Computed values

| crystal | space group | method | heat of formation [eV atom⁻¹] |
|---|---|---|---|
| Fe$_8$Si$_2$B$_3$ | Pmmn, no. 59 | r²SCAN | -0.2 |
| AcNa$_2$RbI$_6$ | R3, no. 146 | r²SCAN+rVV10 | -1.6 |